Formula & Case & Functional & Remark & Result \\
\hline
vacancy-compensated Ti-doped Al$_{0.75}$Sc$_{0.25}$N in the layered hexagonal phase, kept flat, with 18.8% Ti and 6.25% vacancies per cation site & zero external stress, random alloy modelled by one Al$_{24}$Sc$_{12}$Ti$_9$N$_{48}$ SQS & LDA & the same calculation in HSE06 missed its lab check & computed E$_{gap}$ (counting any defect levels) 1.02 eV \\
Ga-doped m-Hf$_{0.5}$Zr$_{0.5}$O$_2$ (P21/c), 6.25 cat% Ga, with 1.56% compensating O vacancies & film constrained in plane to the (001) net of the polar phase, biaxially strained by -1%, own lowest-energy orientation, alloy modeled by one Hf$_{15}$Zr$_{15}$Ga$_2$O$_{63}$ SQS & HSE06 on r2SCAN+rVV10 geometries & not checked against measurements & computed E$_{gap}$ (counting any defect levels) 5.41 eV \\
tetragonal ZrO$_2$:Al,Ta (P42/nmc, 6.25% Al and 6.25% Ta relative to all cations) & zero external stress, random alloy modelled by one Zr$_{28}$Al$_2$Ta$_2$O$_{64}$ SQS & GGA-PBEsol & not checked against measurements; the tetragonal cell is distorted, and is tetragonal only on average & computed E$_{gap}$ (counting any defect levels) 3.76 eV \\
perovskite cell of 4 SrTiO$_3$ units with 3 of its strontium atoms replaced by barium & lowest arrangement found, (001) film clamped to the lattice of LaNiO3, space group P4mm & DD-PBE0 on r2SCAN+rVV10 geometries & not checked against measurements; for one orientation of the dopants & computed E$_{gap}$ 3.56 eV \\
AbA-BcB-CbC-BaB-stacked 4-layer MoS$_2$ & stacking written from the bottom layer up, anion sites capitalized & HSE06 on r2SCAN+rVV10 geometries & not checked against measurements & computed E$_{gap}$ 1.52 eV \\
Nd-doped m-HfO$_2$ (P21/c), 12.5 cat% Nd, with 3.12% compensating O vacancies & zero external stress, random alloy modelled by one Hf$_{28}$Nd$_4$O$_{62}$ SQS & HSE06 on r2SCAN+rVV10 geometries & not checked against measurements; 4f levels left out & computed E$_{gap}$ (counting any defect levels) 5.31 eV \\
a (110) superlattice of rutile TiO2 and GeO2 & 1 and 1 cation planes in turn, stress-free, space group Pmmm & DD-PBE0 on r2SCAN+rVV10 geometries & not checked against measurements & computed E$_{gap}$ 3.04 eV \\
Ce-substituted Pca2₁ Hf$_{0.5}$Zr$_{0.5}$O$_2$, 6.25% of cation sites & (001) film, equibiaxial strain +2%, one SQS realization (Hf$_{15}$Zr$_{15}$Ce$_2$O$_{64}$), lowest unconstrained path found for polarization switching in 32 f.u. & HSE06 on r2SCAN+rVV10 geometries & - & computed E$_{gap}$ (at the transition state) 3.93 eV \\
orthorhombic antipolar HfO$_2$ (space group No. 61, Pbca) containing strontium on 3.12% of its cation sites and charge-balancing oxygen vacancies on 1.56% of its O sites & film constrained in plane to the (111) net of the polar phase, biaxially strained by -3%, own lowest-energy orientation, alloy modeled by one Hf$_{31}$SrO$_{63}$ SQS & r²SCAN & not checked against measurements & computed E$_{gap}$ (counting any defect levels) 4.68 eV \\
Hf$_{0.5}$Zr$_{0.5}$O$_2$ (Pca2₁) & (101) thin film under -3% biaxial strain, one quasirandom Hf$_{16}$Zr$_{16}$O$_{64}$ supercell & r²SCAN & not checked against measurements & computed E$_{gap}$ 4.62 eV \\
magnesium-doped Hf$_{0.5}$Zr$_{0.5}$O$_2$ in the polar Pca2_1 phase, Mg on 3.12% of cation sites with compensating V_O on 1.56% of O sites & ε = 0% (biaxial), (001) film, Zr$_{16}$Hf$_{15}$MgO$_{63}$ SQS supercell, uniform P reversal, spacer and polar layers trading places & HSE06 on r2SCAN+rVV10 geometries & - & computed E$_{gap}$ (at the transition state) 5.61 eV \\
Er-doped wurtzite AlN with Er on 16.7% of cation sites & zero external stress, random alloy modelled by one Al$_{40}$Er$_8$N$_{48}$ SQS & r2SCAN+rVV10 & the same calculation in HSE06 missed its lab check; 4f levels left out & computed E$_{gap}$ (counting any defect levels) 4.00 eV \\
layered hexagonal (held flat) GaN with Gd on 8.33% of the cation sites & stress-free, one quasi-random Ga44Gd4N48 cell & HSE06 on r2SCAN+rVV10 geometries & this method missed its lab check; 4f levels left out & computed E$_{gap}$ (counting any defect levels) 2.52 eV \\
cubic rocksalt (B1) Ga$_{0.75}$Sc$_{0.25}$N with 8.33% boron substitution on the cation sublattice & zero external stress, random alloy modelled by one Ga$_{32}$Sc$_{12}$B$_4$N$_{48}$ SQS & LDA & the same calculation in HSE06 missed its lab check & computed E$_{gap}$ (counting any defect levels) 2.11 eV \\
polar orthorhombic (Pca21) ZrO2 with Ce on 6.25% of the cation sites & (111) film at +3% biaxial strain, one quasi-random Zr30Ce2O64 cell, uniform polarization reversal with the polar and spacer layers swapping roles & HSE06 on r2SCAN+rVV10 geometries & - & computed E$_{gap}$ (at the transition state) 4.02 eV \\
orthorhombic antipolar HfO$_2$ (space group No. 61, Pbca) containing strontium on 6.25% of its cation sites and charge-balancing oxygen vacancies on 3.12% of its O sites & zero external stress, random alloy modelled by one Hf$_{30}$Sr$_2$O$_{62}$ SQS & HSE06 on r2SCAN+rVV10 geometries & not checked against measurements & computed E$_{gap}$ (counting any defect levels) 5.79 eV \\
In-doped wurtzite GaN with In on 50% of cation sites & zero external stress, random alloy modelled by one Ga$_{24}$In$_{24}$N$_{48}$ SQS & HSE06 on r2SCAN+rVV10 geometries & this method missed its lab check & computed E$_{gap}$ (counting any defect levels) 1.68 eV \\
Mg-doped wurtzite ZnO with Mg on 16.7% of cation sites & (0001) thin film under -1% biaxial strain, one quasirandom Zn$_{40}$Mg$_8$O$_{48}$ supercell & LDA & the same calculation in HSE06 missed its lab check & computed E$_{gap}$ (counting any defect levels) 1.19 eV \\
Lu/Ta-codoped ZrO$_2$ in the antipolar Pbca phase, 6.25 cation% Lu and 6.25 cation% Ta & zero external stress, random alloy modelled by one Zr$_{28}$Lu$_2$Ta$_2$O$_{64}$ SQS & LDA & not checked against measurements & computed E$_{gap}$ (counting any defect levels) 3.60 eV \\
antipolar orthorhombic (Pbca) ZrO2 with Sn on 12.5% of the cation sites & stress-free, one quasi-random Zr28Sn4O64 cell & HSE06 on r2SCAN+rVV10 geometries & not checked against measurements & computed E$_{gap}$ (counting any defect levels) 5.28 eV \\
perovskite SrTiO3 with 1 Cd for Sr in 8 formula units & stress-free, space group C2 & HSE06 on r2SCAN+rVV10 geometries & not checked against measurements & computed E$_{gap}$ 3.64 eV \\
5-layer stack of WS2 in AbA BcB CaC AcA CbC stacking & stacking written from the bottom layer up, anion sites capitalized & r2SCAN+rVV10 & not checked against measurements & computed E$_{gap}$ 1.24 eV \\
wurtzite AlN with Zn on 16.7% of the cation sites and Ti on 16.7% of the cation sites & stress-free, one quasi-random Al32Zn8Ti8N48 cell & LDA & the same calculation in HSE06 missed its lab check & computed E$_{gap}$ (counting any defect levels) 1.32 eV \\
Cd-doped wurtzite ZnO with Cd on 50% of cation sites & zero external stress, random alloy modelled by one Zn$_{24}$Cd$_{24}$O$_{48}$ SQS & LDA & the same calculation in HSE06 missed its lab check & computed E$_{gap}$ (counting any defect levels) 0.05 eV \\